First-principles data

Task: estimate the r2SCAN with HSE06 band edges result for an Au dopant on a Mg site (AuMg) in periclase (magnesia) (remark: a further charge may be stable; this method missed its lab check).
Answer: most positive stable charge state 3 e and lowest stable charge state -1 e

Q: What does DD-PBE0 give for one F atom replacing one O atom in a-In2O3 (E_F = E_CBM, μ referenced to ½F2 and ½O2) (remark: a learned potential made the glass; not checked against measurements; the sites that gave a value needn't be typical; some sites trap no further electrons; some of its traps are shallow in r2SCAN, and may ionise in a larger cell)?
A: The standard deviation of the formation energy over sites, charge state -1 is 0.79 eV.

Task: estimate the rev-vdW-DF2 on r2SCAN+rVV10 geometries result for the reaction Si-C + HF → Si-F + H-C of one molecule with one Si-C bond in carbon-bridged OSG (SiCOH) with bridging CH2:O = 1:3 (model Si32C16O48H32) (one site picked for a low-lying product, d(Si–C) = 1.87 Å, attacked Si bound to 2 O + 2 C, leaving C to 2 H + 2 Si, ∠Si–C–X = 107°, 111°, 116°) (remark: barely checked against measurements; the glass is a bond-switching model; probably about 0.2 eV too low, to judge by coupled cluster on molecules).
Answer: saddle-point energy (isolated molecule + pristine glass taken as zero) 1.29 eV and E_act with respect to the molecule's most favorable state next to the bond 1.76 eV

Q: What does DFT (PBEsol) give for wurtzite-type GaN with scandium substituted on 41.7% of the cation sites ((0001) film, equibiaxial strain +3%, one SQS realization (Ga28Sc20N48), single polarization domain) (remark: not checked against measurements)?
A: The stiffness coefficient C11 is 244 GPa, the stiffness coefficient C12 is 125 GPa, the stiffness coefficient C13 is 115 GPa, the stiffness coefficient C33 is 127 GPa and the stiffness coefficient C44 is 88 GPa.

Task: estimate the transition-state theory on ωB97M-V//r2SCAN+rVV10 result for the reaction O-H* + HfCp2Cl2 → O-Hf(C5H5)Cl2* + CpH (HfCp2Cl2 = dichlorobis(cyclopentadienyl)hafnium) on amorphous HfO2 with 6.7 OH per nm² (1.19 nm² cell, gas at 10 Pa) (remark: r2SCAN+rVV10 missed its lab check on sticking probabilities; one patch of a glass that a learned potential made; with estimated vibrations).
Answer: log10(k/s⁻¹) from the adsorbed state at 250 °C 3.3

Task: estimate the PBE0-D3(BJ)/SMD//B3LYP-D4 result for the aqueous oxidation of the Ge-Ge bond of GeH2(GeH3)-GeH3 (a cluster model of germanium) by H2O2 with H3O⁺ (3 extra explicit H2O, preassociated etchant at 1 mol/L, concerted oxidation) (remark: this method missed its lab check; the change with temperature is unreliable; ωB97M-V's barriers for Ge and SiGe are far above those from measured etch rates).
Answer: log10 of the Eyring rate constant per bond (s⁻¹) at 80 °C and 1 M preassociated etchant -7.4

Task: estimate the r2SCAN meta-GGA result for C on O's site with added F near the interface of amorphous SiO2 on amorphous InGaZnO4 (model 2) (4.0 Å into the amorphous InGaZnO4 from interface 1) (remark: one site in one model; includes a wider rearrangement of the stack; an unsure charge correction; not checked against measurements).
Answer: passivation reaction energy referenced to F2 molecules, with the Fermi level at mid-gap of amorphous InGaZnO4 (negative = exothermic) -3.42 eV and passivation reaction energy with HF as source and 1/2 H2 as by-product, E_F at mid-gap of amorphous InGaZnO4 (negative if exothermic) -0.60 eV

Q: What does r2SCAN on HSE06 geometries give for the Ti vacancy (VTi) in rutile titania (charge 0, spin 1, about C1 symmetry, nucleus: O with 2 Ti at 1.79 to 1.81 Å, 2.45 Å from the atom with the most spin) (remark: the state is in doubt; in a test radical the isotropic part was over 25% off the all-electron value)?
A: The isotropic hyperfine parameter a for ¹⁷O is -3.93 MHz and the axial component of the ¹⁷O hyperfine tensor, (A∥ − A_iso)/2 is -2.89 MHz.

Q: What does transition-state theory on rev-vdW-DF2//r2SCAN+rVV10 (no better than guessing on published processes) give for the initial uptake of HfCl4 with no inhibitor on Ru(0001), with a quarter layer of O in hcp hollows (2×2) versus amorphous SiO2 with 4.1 OH per nm² (precursor pressure of 10 Pa) (remark: this method missed its lab check on sticking probabilities; first steps on ideal surfaces, not a film's selectivity; one patch of a glass that a learned potential made; the slab has a lower form; this approach missed its lab check on selectivity; uptake on O-covered Ru may be too high)?
A: The log10 of the uptake rate on O-covered Ru over that on SiO2 (150 °C) is 0.1, the log10 of the uptake rate on O-covered Ru over that on SiO2 (250 °C) is 0.4 and the log10 of the uptake rate on O-covered Ru over that on SiO2 (350 °C) is 1.0.

Task: estimate the B3LYP-D4/C-PCM with no outer waters result for aqueous [Hf(OH)6]²⁻ (octahedral, singlet).
Answer: maximum harmonic vibrational wavenumber 3835 cm^-1

Q: What does LAK on r2SCAN geometries give for an O atom (bonded to 1 Ga and 2 Zn at 1.86 to 1.98 Å) in amorphous InGaZnO4 of low density (5.53 g/cm³) (defect-free, quenched sample 5) (remark: such values missed their lab check; a learned potential made the glass)?
A: The C_Q(¹⁷O) is 4.54 MHz.

Task: estimate the HSE06 on r2SCAN geometries result for an In atom (neighbours O at 2.09, 2.11, 2.18, 2.24 and 2.31 Å; nearest metal Zn at 3.09 Å; 5.22 Å from the defect) at an O vacancy (charge +1; the missing O was bonded to 2 Ga and 2 Zn; nearest metals Ga at 1.8 Å, Ga at 1.9 Å, Zn at 2.5 Å, Zn at 2.7 Å and Zn at 3.3 Å) in a-In–Ga–Zn–O with cation ratio In:Ga:Zn = 1:1:4 (remark: a learned potential made the glass; it may ionize in a larger cell; this form is never the stable one in HSE06).
Answer: s-like net spin within the atom's PAW radius 0.006 electrons, p-projected spin density integrated over the atomic PAW sphere 0.002 electrons and on-site d spin population (PAW sphere) 0.001 electrons

Q: What does DFT (PBEsol) give for ruthenium monoaluminide (RuAl) [Pm-3m, no. 221] (pure shear stress on the (110) plane in the [1-11] direction) (remark: past the first instability in r2SCAN)?
A: The true stress in shear at 21% strain is 17.1 GPa, the true stress in shear at 24.5% strain is 17.9 GPa, the true stress in shear at 26.2% strain is 17.4 GPa and the true stress in shear at 28% strain is 16.0 GPa.

Q: What does ωB97M-V//ωB97X-D3(BJ) give for dissociative electron capture by gaseous TiF2(OH)2 to give TiF(OH)2 + F⁻ (remark: not checked against measurements)?
A: The 0 K thermochemical threshold energy is 2.27 eV.

Task: estimate the r2SCAN meta-GGA result for an O atom (bonded to 3 In and 1 Zn; 3.08 Å from the defect) at an O vacancy (charge +2; the missing O was bonded to 2 In and 1 Zn; nearest metals In at 2.3 Å, In at 2.4 Å, Zn at 2.8 Å, In at 2.8 Å and In at 3.1 Å) in a-In–Ga–Zn–O with cation ratio In:Ga:Zn = 2:1:2 (remark: such values missed their lab check; a learned potential made the glass; the sign means little, as η is near 1).
Answer: C_Q(¹⁷O) -1.99 MHz and quadrupole asymmetry parameter η 0.99

Task: estimate the HSE06 on r2SCAN geometries result for a Zn atom (bonded to 4 O at 1.93 to 2.05 Å) (the 2nd highest in coupling of 3 such) in amorphous ternary oxide containing indium and zinc in a mole ratio of 1 to 5 (quenched sample no. 2, free of defects) (remark: such values missed their lab check; a learned potential made the glass).
Answer: ⁶⁷Zn quadrupole coupling constant (C_Q) 19.8 MHz

Task: estimate the rev-vdW-DF2//r2SCAN+rVV10 result for the reaction Mo(NtBu)2(NMe2)2 → Mo(NtBu)(NMe2)2* + NtBu* (Mo(NtBu)2(NMe2)2 = bis(tert-butylimido)bis(dimethylamido)molybdenum) on bare TiSi2(001) in the C54 phase (1.57 nm² supercell) (remark: r2SCAN+rVV10 missed its lab check on barriers; a lower path may exist; includes a rearrangement of the surface; other bonds change too; the adsorbed molecule has a nearly broken bond; the slab has a lower form).
Answer: activation energy from the adsorbed state 0.20 eV

Q: What does HSE06 hybrid DFT give for interstitial H near the strained-Si0.75Ge0.25/Si(001) interface (pseudomorphic) (depth 1.3 Å in Si (interface 1), bonded to 2 Si in charge state +1 and to 1 Si in charge state -1) (remark: one site in one model)?
A: The total spin magnetization in charge state 0 is 1 μB, the d(H–Si), shortest bond of the H atom, q = 0 is 1.631 Å, the intrinsic atomic orbital (IAO) partial charge of H in charge state 0 is -0.11 e and the maximum on-site spin moment from Hirshfeld partitioning, on Si, charge state 0 is 0.18 μB.

Task: estimate the HSE06 on r2SCAN geometries result for an O atom (bonded to 2 Ga and 1 Zn at 1.81 to 1.99 Å) in a-In–Ga–Zn–O with cation ratio In:Ga:Zn = 1:3:6 (quenched sample no. 4, free of defects) (remark: such values missed their lab check; a learned potential made the glass).
Answer: C_Q(¹⁷O) 5.33 MHz

Task: estimate the r2SCAN+rVV10//rev-vdW-DF2 result for hydrogenation of the surface acac ligand to Hacac* by CH3CH2OH*, leaving CH3CH2O*, on Mo(110) (Hacac: acetylacetone (enol), acac: acetylacetonate) (remark: the same calculation in rev-vdW-DF2 missed its lab check; a lower minimum lies just before the saddle).
Answer: activation barrier with respect to the separately adsorbed reactants 0.22 eV

Task: estimate the a collision-limit estimate on PBE0-D3(BJ) result for the gas-phase reaction WCl5(SMe) → WCl5 + SMe (remark: not checked against measurements; spin-orbit coupling is treated only roughly).
Answer: upper-bound log10 k(p→∞) at 200 °C, with k in s⁻¹ 2.7, upper-bound log10 k(p→∞) at 300 °C, with k in s⁻¹ 5.4 and upper-bound log10 k(p→∞) at 400 °C, with k in s⁻¹ 7.3

Task: estimate the r2SCAN+rVV10 result for Pt cluster with 4 atoms on Ag(111) (prior to any reaction with the substrate) (remark: this method missed its lab check; rests on an intact structure that is metastable against reacting with the surface).
Answer: energy of the heaped or upright form less the flat-lying form 1.00 eV

Task: estimate the DD-RSH-CAM result for Sn on Ga's site in CuAu-ordered GaAlAs2 [P-4m2] (an ordered alloy).
Answer: d_NN(Sn–As) at q = +1 2.58 Å, off-center displacement of Sn (charge state +1) 0.01 Å, d_NN(Sn–As) at q = 0 2.64 Å, off-center displacement of Sn (charge state 0) 0.15 Å, d_NN(Sn–As) at q = -1 2.63 Å and off-center displacement of Sn (charge state -1) 1.03 Å

Q: What does r2SCAN+rVV10//rev-vdW-DF2 give for the reaction Ir(C2H4)2Cp(g) + 5/2 HCHO(g) → Ir(s) + 9/2 C2H4(g) + 5/2 CO(g) (remark: this method missed its lab check, putting depositions too far uphill)?
A: The ΔE_elec of reaction is 0.99 eV, the free energy change of the reaction at 200 °C, 1 bar of each gas is -1.89 eV, the free energy change of the reaction at 300 °C, 1 bar of each gas is -2.46 eV and the free energy change of the reaction at 400 °C, 1 bar of each gas is -3.01 eV.